ωB97M-V/SMD//B3LYP-D4 gives the aqueous cleavage of the Si-O bond of SiF3-OSi(OH)F2 (a cluster model of SiO2) by water (helped by H3PO4) (3 further explicit waters, etchant at 1 mol/L, associative path) (remark: this method missed its lab check) an electronic energy of the fourth transition state (Si–O bond breaking) with respect to the isolated reactants of -26.9 kJ/mol and an electronic energy of the product complex relative to the isolated reactants of -57.5 kJ/mol.
ωB97M-V/SMD//B3LYP-D4 predicts that the aqueous cleavage of the W-O bond of WO2(OH)-OWO2OH (a cluster model of WO3) by H3PO4 (4 further explicit waters, etchant at 1 mol/L, a path on which the metal first binds the new group) (remark: this method missed its lab check; includes the metal's uptake of water; the metal may hold too few waters; forms with a further bridge, which can be much lower, were left out) has an electronic energy of the fourth transition state (W–O bond breaking) with respect to the isolated reactants of -102.7 kJ/mol and an electronic energy of the product complex relative to the isolated reactants of -114.0 kJ/mol.